First-principles data

trigonal SnHfSe2Te2 [P3m1], under 1.5 GPa by rev-vdW-DF2 -> volume 27 Å³ per atom